AlGaZn2La [Imm2] was studied in MACE-MPA-0 (machine-learned potential), where its bulk modulus equals 71 GPa.
Within DFT-PBEsol, AlAuS2 [P4_2/m] is found to have a bulk modulus of 13 GPa.